Calculated properties

crystal & case & method & remark & E$_B$(Hf 4f7/2) (adsorbate-free surface E$_{vac}$ = 0, calibrated to one experimental line) [eV] \\
\hline
pristine (001) facet of m-HfO$_2$ & surface Hf atom (bonded to 6 O; 0.8 Å below the adsorbate-free surface's top heavy atom) beside intact adsorbed SiMe2(NMe2)2, coverage 0.95 per nm² & PBEsol ΔSCF on r2SCAN+rVV10 geometries & its lab check passed, but had no case like this; the surface is metastable, as it has a lower form; its calibration, in a metal, may not carry over; a bond of the surface opens; less sure for a transition metal in a compound & 21.49 \\